Formula & Symmetry & System & Theory & Remark & Result & observed \\
\hline
Y2CaSe4 & Fd-3m & - & r²SCAN & - & formation energy -2.19 eV per atom & - \\
AuO2 & - & (001)-oriented film, about 7 Å thick, with Sb for the outermost Au & GGA-PBEsol & - & mean distance to the nearest neighbour 2.044 Å; height between the outermost atoms 5.759 Å; distance from a replaced site to the nearest atom of the rest of the film 2.039 Å & - \\
ordered In0.5Ga0.5Se & P-3m1 & point defect Pb_In, under -1.2% of biaxial strain in the (0001) plane, 12.5% Pb & PBE0 & - & calculated widest gap near the Fermi level 0.434 eV; calculated gap between filled and empty levels 0.000 eV & - \\
In2AlGaP3As & Pmm2 & - & r²SCAN & - & static dielectric constant 12.0 & - \\
ZnSiPAs & R3m & (11-20) surface, 5.8 Å film & PBE+D3 & doubtful: the gap is so narrow that the bands may be crossed or inverted & calculated band gap 0.08 eV & - \\
schiavinatoite (BNbO4) & - & neutral point defect Vac_O, 36-atom cell, from the pure elements & LDA & - & formation energy 5.77 eV & - \\
IrSnO4 & Cmmm & - & GGA-PBE & - & lattice constant a 6.638 Å; lattice constant b 6.662 Å; lattice constant c 3.231 Å; density 8.715 g/cm³; mean distance to the nearest neighbour 2.025 Å; shortest distance between two atoms 2.010 Å & - \\
Sb2Se3 & Pnma & sheet, 1 layer & HSE06@PBE & - & calculated band gap 1.36 eV & bulk Sb2Se3 (orthorhombic, Pnma): band gap 1.2 eV (0 K, approximate) \\